Simulation summary

We ran HSE06 hybrid DFT on Li$_{5}$AlS$_{4}$ (P2$_{1}$/m, #11) and found that its calculated least direct gap is 4.87 eV and its calculated band gap with spin-orbit coupling is 4.68 eV.
When Zn$_{2}$ICl$_{3}$ (Pmm2, #25) is calculated with HSE06 hybrid DFT, the calculated least direct gap is 3.19 eV, the calculated band gap with spin-orbit coupling is 2.79 eV and the calculated least direct gap with spin-orbit coupling is 3.05 eV.
We ran HSE06 hybrid DFT on Li2Tl2USe4 (C2/m) and found that its calculated least direct gap is 2.49 eV.
We ran HSE06 hybrid DFT on half-Heusler TiCoAs and found that its calculated least direct gap is 2.70 eV and its calculated band gap with spin-orbit coupling is 1.74 eV.
When AuAsTeO$_{6}$ (P$\bar{3}$1c, #163) is calculated with HSE06 hybrid DFT, the calculated least direct gap is 0.73 eV, the calculated band gap with spin-orbit coupling is 0.48 eV and the calculated least direct gap with spin-orbit coupling is 0.48 eV.
We ran r2SCAN+rVV10 on C$_{12}$H$_{10}$Br$_{2}$FeN$_{2}$O$_{6}$ (P2$_{1}$/c, #14) and found that its calculated least direct gap is 0.90 eV.
When Cs$_{2}$Pt$_{3}$Po$_{4}$ (Fmmm, #69) is calculated with HSE06 hybrid DFT, the calculated least direct gap is 1.13 eV, the calculated band gap with spin-orbit coupling is 0.77 eV and the calculated least direct gap with spin-orbit coupling is 0.88 eV.
When RbK₂Tl₃Br₆ (C2/m, monoclinic) is calculated with HSE06 hybrid DFT, the calculated least direct gap is 4.11 eV, the calculated band gap with spin-orbit coupling is 3.89 eV and the calculated least direct gap with spin-orbit coupling is 3.89 eV.
We ran r2SCAN+U+rVV10 on Rb$_{2}$WI$_{6}$ (I4/m, #87) and found that its calculated least direct gap is 1.13 eV and its calculated band gap with spin-orbit coupling is 0.78 eV.
We ran r2SCAN meta-GGA on HgZnS$_{2}$ (Pmn2$_{1}$, #31) and found that its calculated least direct gap is 0.89 eV and its calculated band gap with spin-orbit coupling is 0.88 eV.
We ran HSE06 hybrid DFT on Li$_{3}$Y$_{2}$NpSe$_{6}$ (C2/m, #12) and found that its calculated least direct gap is 2.10 eV.
We ran HSE06 hybrid DFT on Tl$_{4}$SnS$_{4}$ (P2$_{1}$/c, #14) and found that its calculated least direct gap is 2.24 eV, its calculated band gap with spin-orbit coupling is 1.98 eV and its calculated least direct gap with spin-orbit coupling is 2.09 eV. As measured, it has a band gap of 2.0 eV and a band gap of 1.31 eV.
We ran HSE06 hybrid DFT on PSe (C2/m, #12) and found that its calculated least direct gap is 1.81 eV and its calculated band gap with spin-orbit coupling is 1.39 eV.
We ran HSE06 hybrid DFT on C$_{2}$H$_{18}$CdN$_{2}$O$_{12}$S$_{2}$ (P$\bar{1}$, #2) and found that its calculated least direct gap is 6.84 eV and its calculated band gap with spin-orbit coupling is 6.71 eV.
When Ra2Cu2VF12 (P-1) is calculated with HSE06 hybrid DFT, the calculated least direct gap is 3.25 eV and the calculated band gap with spin-orbit coupling is 3.24 eV.
When CsRbGa$_{2}$Cl$_{8}$ (R$\bar{3}$, #148) is calculated with HSE06 hybrid DFT, the calculated least direct gap is 6.21 eV and the calculated band gap with spin-orbit coupling is 6.19 eV.